Calculations on a nitrogen interstitial in monoclinic hafnium oxide (net spin 0 μB at charge +1 and 1 μB at charge 0, in a metastable form at charge 0) with r²SCAN (remark: such values missed their lab check) yield a relaxation energy (charge +1, from the geometry of charge 0) of 1.53 eV.